Computed values

Task: estimate the transition-state theory on RPBE//r2SCAN+rVV10 result for the reaction O-GaCl2* + H2O → O-GaCl(OH)* + HCl (co-reactant's ligand exchange; following O-H* + GaCl3 → O-GaCl2* + HCl; the grafted Ga is bonded to one O and one OH of the surface) on hydroxylated bixbyite In$_{2}$O$_{3}$(111) (3.4 bridging OH nm⁻²) (1.78 nm² simulation cell) (remark: r2SCAN+rVV10 missed its lab check on barriers; a lower path may exist; the barrier may be largely the molecule's release from another site; the products lie above the transition state).
Answer: log10 k$_{ads}$→TS (k in s⁻¹) at 400 °C 7.5

Task: estimate the ωB97M-V/C-PCM//B3LYP-D4 result for the aqueous cleavage of the Si-N bond of Si(NH2)(OH)2-NH2 (a cluster model of silicon nitride) by two HF (3 further explicit waters, etchant at 1 mol/L, its parts already together, associative path) (remark: this method missed its lab check; the change with temperature is unreliable; ωB97M-V's Si-N barriers are far below those from measured etch rates).
Answer: log10 of the Eyring rate constant per bond (s⁻¹) at 80 °C and 1 M preassociated etchant 7.0